Computed values

With DD-PBE0 on HSE06 geometries, we obtain for Al replacing Zr in baddeleyite (ZrO2) (charge +1, spin 1, about C1 symmetry, nucleus: Zr with 7 O at 2.03 to 2.28 Å, 2.28 Å from the atom with the most spin) (remark: a lower, rearranged state exists; the isotropic part lacks core polarization) a b(⁹¹Zr) (axial hf coupling, A∥ = a + 2b) of 0.50 MHz.
Calculations on La replacing Hf in HfZrO4 (hafnium zirconium oxide) (Pc) (polar orthorhombic phase, Hf and Zr in alternate (001) planes, charge 0, spin 1/2, about C1 symmetry, nucleus: Zr with 7 O at 2.03 to 2.27 Å, 2.27 Å from the atom with the most spin) with r2SCAN on HSE06 geometries (remark: a lower, rearranged state exists; the defect's images may have set the spin's place; the isotropic part lacks core polarization; in a test radical the isotropic part was over 25% off the all-electron value) yield a b(⁹¹Zr) (axial hf coupling, A∥ = a + 2b) of -0.60 MHz.